Simulation summary

We ran r2SCAN+U on O₆Ru₂Ti in Pnnm and found that its calculated density is 6.04 g/cm³ and its formation energy with respect to competing phases is 43 meV atom⁻¹. We ran r2SCAN on NiSi9 in P63/mmc and found that its calculated band gap E_g is 0.00 eV. We ran r2SCAN on HfSn₃Ta₂ in P2₁2₁2₁ and found that its magnetic moment is 0.00 μB per atom. When AlFeIr₂(211) in Fm3̄m is calculated with r2SCAN, the E_vac − E_F is 4.57 eV. When BIr₅RuScSn(010) in Imm2 is calculated with r2SCAN, the E_vac − E_F is 4.63 eV. When yttrium orthoniobate in P2/c is calculated with r2SCAN, the bulk modulus B_0 is 162 GPa. We ran HSE06 on Cs2ErInBr6 in P21/c (remark: 4f levels left out) and found that its calculated direct band gap is 3.84 eV and its calculated SOC-corrected band gap is 3.70 eV. We ran HSE06 on Ca₄O₆Pd in R3̄c and found that its calculated direct band gap is 3.60 eV. We ran LDA on FeHf₂Rh₂Sn₂ in P4̄m2 and found that its calculated density is 11.77 g/cm³, its formation energy with respect to competing phases is 39 meV atom⁻¹ and its total DOS at the Fermi energy is 0.54 per eV per atom. When MnO₄Sn in I4₁md is calculated with r2SCAN+U, the formation energy is -1.84 eV per atom. We ran HSE06 on La₂Sb₄Sr₃ in Pc and found that its magnetic moment is 0.00 μB per atom. We ran r2SCAN on Ca3IrO5 in Pnma (remark: the magnetic order is undecided) and found that its magnetic moment is 0.11 μB per atom.